{"compound": "aminated m-HfO2(001) with 3.8 bridging NH2/nm² and 3.8 bridging OH/nm²", "system": "Cl atom (bonded to N of the surface) of reacted Cl2 (split into Cl (on Hf) and Cl (on N)), coverage = 0.95/nm2", "method": "PBEsol ΔSCF on r2SCAN+rVV10 geometries", "remark": "not checked against measurements; the surface is metastable, as it has a lower form; other products may be lower; less sure, as electrons probably drifted into a level that the hole pulls down", "core-level Cl 2p3/2 binding-energy shift (relative to Cl bonded to Cl in gaseous Cl2) [eV]": -3.51}
{"compound": "amorphous In-Zn oxide (In:Zn = 1:2)", "system": "O atom (bonded to 2 In and 2 Zn; 2.98 Å from the defect) at interstitial H (charge -1; as H on metal; nearest metals In at 1.9 Å, Zn at 2.0 Å, In at 2.2 Å, In at 3.2 Å and In at 3.2 Å)", "method": "LAK on r2SCAN geometries", "remark": "such values missed their lab check; a learned potential made the glass; usually not the lowest form at this charge", "quadrupole coupling C_Q of ¹⁷O [MHz]": 1.94}
{"compound": "Be-substituted 4H-SiC (P63mc, 2.78% of C atoms replaced, dopant density 1.3×10²¹ cm⁻³)", "system": "neutral dopants periodically arranged on quasi-cubic sites (4 Si neighbors, symmetry 3m), undoped lattice constants from r2SCAN, SOC omitted", "method": "HSE06 on r2SCAN geometries", "remark": "not checked against measurements; another form is close in energy, and other methods may prefer it; the valence band edge is ill-defined", "theoretical mean energy of the second-lowest majority-spin impurity band in the gap (above the valence band edge) [eV]": 0.41, "theoretical bottom of the second-lowest majority-spin impurity band in the gap (above the valence band edge) [eV]": 0.18, "theoretical top of the second-lowest majority-spin impurity band in the gap (above the valence band edge) [eV]": 1.10, "filling of the second-lowest majority-spin impurity band in the gap [%]": 100, "share on Be of the second-lowest majority-spin impurity band in the gap [%]": 24, "share on Be's neighbors of the second-lowest majority-spin impurity band in the gap [%]": 26}
{"compound": "cubic PtAl2", "space_group": "Fm-3m, No. 225", "system": "V_Al–I complex, I with 4 Pt and 6 Al neighbors", "method": "r2SCAN meta-GGA", "shortest I-Pt distance [Å]": 2.70, "shortest I-Al distance [Å]": 3.09, "distance of I from the nearest ideal Al site (a vacated one) [Å]": 0.00}